Calculated properties

At the HSE06 hybrid DFT level, a Si_Ge center in Ga1 Ge1 Na1 S4 in I-4 (1 of 4 replaced) shows a lattice parameter a of 6.191 Å, a lattice constant c of 8.920 Å, a mean dopant–neighbour distance over the 4 closest atoms of 2.133 Å and an atomic volume change ΔΩ/Ω0 of -0.753 %.

According to r2SCAN meta-GGA, a Sb_Se center (site 1 of 3) in Cd4 Se3 Te1 in Pc (1 of 12 replaced) has a lattice parameter a of 8.506 Å, a lattice constant b of 7.699 Å, a lattice constant c of 8.485 Å, a mean dopant–neighbour distance over the 4 closest atoms of 2.770 Å and an atomic volume change ΔΩ/Ω0 of 1.137 %.

According to r2SCAN meta-GGA, C1 Hf2 In2 Ti4 in I4/mmm has a lattice parameter a of 6.230 Å and a lattice constant c of 8.147 Å.

At the r2SCAN meta-GGA level, an Ir_Ga center in wurtzite GaP (1 of 18 replaced) shows a lattice parameter a of 3.847 Å, a lattice constant c of 6.292 Å, a mean dopant–neighbour distance over the 4 closest atoms of 2.277 Å and an atomic volume change ΔΩ/Ω0 of -0.447 %.

At the r2SCAN meta-GGA level, O substituting for N (next to 6 Ta) in Ta2NbN3 in Amm2 (16.7% O) shows a lattice parameter a of 2.906 Å, a lattice constant b of 2.942 Å, a lattice constant c of 15.28 Å, a mean dopant–neighbour distance over the 6 closest atoms of 2.251 Å and an atomic volume change ΔΩ/Ω0 of 0.493 %.

At the DFT (PBEsol) level, Al6 As5 P1 in Cm shows a lattice parameter a of 6.918 Å, a lattice constant b of 11.98 Å, a lattice constant c of 6.918 Å, a density of 3.485 g cm⁻³, an average nearest-neighbor distance ⟨dNN⟩ of 2.424 Å and a β angle of the conventional unit cell of 109.5 deg.

At the r2SCAN meta-GGA level, Fe1 Ge2 Ru1 Sr1 in I-4m2 shows a lattice parameter a of 4.063 Å and a lattice constant c of 11.36 Å.

According to r2SCAN meta-GGA, Ga substituting for Nb in NbIr in P4/mmm (1 in 16) has a lattice parameter a of 2.863 Å, a lattice constant c of 3.842 Å, a mean dopant–neighbour distance over the 12 closest atoms of 2.796 Å and an atomic volume change ΔΩ/Ω0 of -0.555 %.

At the r2SCAN meta-GGA level, a Zn_Al center in Ag4 Al1 Cu3 in P3m1 (1 of 4 replaced) shows a lattice parameter a of 2.807 Å, a lattice constant c of 17.58 Å, a mean dopant–neighbour distance over the 12 closest atoms of 2.799 Å and an atomic volume change ΔΩ/Ω0 of -0.301 %.

At the r2SCAN meta-GGA level, Fe1 Sc5 Zn4 in P4/mmm shows a lattice parameter a of 3.258 Å and a lattice constant c of 16.71 Å.

According to r2SCAN meta-GGA, Zn substituting for Ir in Mo3Ir in Pm-3n (1 in 8) has a lattice parameter a of 4.962 Å, a mean dopant–neighbour distance over the 12 closest atoms of 2.745 Å and an atomic volume change ΔΩ/Ω0 of -0.342 %.

At the HSE06 hybrid DFT level, a N_O center (site 2 of 2) in As1 Cu1 O4 in C2/c (6.25% N-doped) shows a lattice parameter a of 7.677 Å, a lattice constant b of 6.010 Å, a lattice constant c of 7.291 Å, a mean dopant–neighbour distance over the 2 closest atoms of 1.835 Å and an atomic volume change ΔΩ/Ω0 of 0.159 %.